crystal	space group	case	theory	remark	result
cubic CrTi3N4	No. 221	-	r2SCAN	doubtful	largest atomic spin magnetic moment 2.280 μB
Ba2PbSiSe6	C2	-	r2SCAN	-	direction-averaged hole mass mh (harmonic mean) 1.040 m₀
trigonal AlGa2NP2	No. 156	+3% (0001) biaxial strain	PBEsol	without LO-TO splitting	top zone-centre optical mode 673 cm-1
Cs3RbLi2P2	Pm	-	HSE06	without LO-TO splitting	top zone-centre optical mode 502 cm-1